Simulation summary

* Cu5AuSn2 (Amm2): PET-OMAD-S (machine-learned potential) lowest optical-branch frequency at the BZ center (negative for an imaginary mode) 61.19 cm^-1
* Cs2CuAsBr6 (Fm-3m): DFT-HSE06 computed band gap 1.08 eV
* NiNaF3 (No. 221), at the lattice parameters of NiHgF3: DFT-PBEsol average nearest-neighbour interatomic distance 2.166 angstrom, mean Na-site bond distance (CN = 12) 2.829 angstrom
* Mg2SnSiN4 (I-4), -0.8% uniaxial strain along [001]: DFT-PBE atomic volume 12.5 Å³/atom
* MgHgSnGeO6 (No. 146): DFT-PBEsol atomic volume 11.4 Å³/atom
* Al2TeSe (P63mc): vdW-DF-C09 computed minimum direct energy gap 1.295 eV
* Na2Be3S4 (No. 187), (0001) plane strained biaxially by -1.2%: PET-OMat-S (machine-learned potential) energy relative to the unstrained structure 2.983 meV atom⁻¹, mean in-plane stress σ∥ (positive = tensile) -1.962 GPa
* TiNbRuAl (No. 216), external pressure of 7.5 GPa: rev-vdW-DF2 computed band gap 0.00 eV
* CoCrSi2 (No. 4): DFT-PBE unit cell dimension a 4.560 angstrom, b-axis lattice constant 4.450 angstrom, c lattice constant 4.564 angstrom, mass density 5.992 g/cc, average nearest-neighbour interatomic distance 2.305 angstrom, conventional-cell β 90.23 degrees
* WSe2, sheet, +3% uniaxial strain in its plane, at right angles to a shortest lattice vector: GFN1-xTB (tight binding) energy relative to the unstrained structure 10.98 meV atom⁻¹, uniaxial membrane stress (negative in compression) 3.562 N/m
* spinel-type Li2MoO4: DFT-PBEsol bulk modulus K 72 GPa
* CuInO3 (No. 160): DFT-r2SCAN density of states within about 0.2 eV of the Fermi energy 0.333 states/eV per atom
* Sr2BiNbO6 (No. 123): DFT-PBE atomic volume 15.8 Å³/atom
* Au2CuInSn4 (No. 31), external pressure of 0.5 GPa: SCAN density of states within about 0.4 eV of the Fermi energy 0.377 states/eV per atom
* MgGeN2 (No. 160): DFT-PBEsol bulk modulus K 139 GPa
* Ta2MnFe (P4/mmm): DFT-PBEsol mass density 14.18 g/cc, average nearest-neighbour interatomic distance 2.619 angstrom, unit cell dimension a 3.031 angstrom, c lattice constant 6.023 angstrom, mean Ta-site bond distance (CN = 8) 2.620 angstrom